Within r²SCAN+rVV10, the (1 1 0) face of LiBiO2(OH)2 (C2/c) is found to have a surface energy of 0.55 J/m².

The (01-15) face of scandium copper antimonide ScCuSb (R3m) was studied in r2SCAN, where its surface energy equals 1.03 J/m².

The (10-14) face of Cs2Nd2Se3S (R-3m) was studied in r²SCAN+rVV10, where its surface energy equals 0.80 J/m².

Within r2SCAN, the (0 0 1) face of zirconium oxide Zr2O3 (P-4m2) is found to have a surface energy of 1.46 J/m².

Within r2SCAN, the (11-21) face of barium molybdenum nitride BaMo3N6 (P-62m) (remark: perhaps lowered by a distortion) is found to have a surface energy of 0.51 J/m².

The (1 -2 0) face of CsAlAs2SeS4 (P1) was studied in r2SCAN (remark: may be polar), where its surface energy equals 0.36 J/m².

Within r2SCAN, the (1 1 -1) face of lutetium oxide Lu8O11 (P-1) is found to have a surface energy of 1.09 J/m².

The (1 0 0) face of barium strontium vanadium oxide Ba6Sr4V6O25 (P1) was studied in r2SCAN, where its surface energy equals 0.64 J/m².

The (1 2 1) face of magnesium vanadium oxide MgV2O4 (I4_1/amd) was studied in r2SCAN (remark: may be polar), where its surface energy equals 1.67 J/m².

Within r2SCAN, the (0 0 1) face of titanium oxide Ti10O19 (C2/m) is found to have a surface energy of 0.69 J/m².

The (0 5 1) face of calcium yttrium germanide Ca5YGe3 (Imm2) was studied in r2SCAN, where its surface energy equals 0.69 J/m².

Within r2SCAN, the (1 1 0) face of Rh-Hf-In compound Rh2HfIn (I4/mmm) is found to have a surface energy of 2.08 J/m².

Within r²SCAN+rVV10, the (1 1 0) face of rhodium zinc antimonide RhZnSb (Fm-3m) is found to have a surface energy of 1.19 J/m².

The (1 1 1) face of lithium mercury aluminum sulfide Li2HgAl2S5 (Cm) was studied in r2SCAN, where its surface energy equals 0.53 J/m².

The (11-20) face of EuHg7Zn8Se8S8 (R3m) was studied in r²SCAN+rVV10 (remark: perhaps lowered by a distortion), where its surface energy equals 0.47 J/m².

The (1 0 3) face of Cd2GeSiAs4 (I-4) was studied in r²SCAN+rVV10 (remark: may be polar), where its surface energy equals 0.83 J/m².

Within r2SCAN, the (1 0 3) face of Fe-Pd compound FePd (P4/mmm) is found to have a surface energy of 1.84 J/m².

The (132) surface of La2WO6 (Ccce) was studied in r2SCAN, where its surface energy equals 0.80 J/m².

The (0001) face of calcium bismuth selenide Ca2Bi12Se21 (R-3) was studied in r²SCAN+rVV10, where its surface energy equals 0.16 J/m².

Within r2SCAN, the (1 0 -1) face of Na4Ag4GaAl7O16 (P1) is found to have a surface energy of 1.33 J/m².

The (0 0 1) face of Ba2SiS3F2 (Pnma) was studied in r²SCAN+rVV10, where its surface energy equals 0.55 J/m².

Within r2SCAN, the (01-13) face of scandium aluminum nitride Sc4Al2N3 (P-3m1) is found to have a surface energy of 1.12 J/m².

Within r²SCAN+rVV10, the (01-11) surface of LiSn2Te3 (P-3m1) is found to have a surface energy of 0.42 J/m².

The (001) surface of V2B5 (C2/m) was studied in r2SCAN, where its surface energy equals 1.63 J/m².